Calculated properties

compound; space group; case; theory; effective mass of electrons [m0]
Fr3HBr2; P-3m1; -; DFT (PBEsol); 0.41
AgCdHgAlTe4; I-4; -; mTASK; 0.14
PdTl2Br5Cl; I4mm; -; mTASK; 0.74
GaS2; P-1; isolated sheet, layer number N = 1; r2SCAN+D3(BJ); 0.37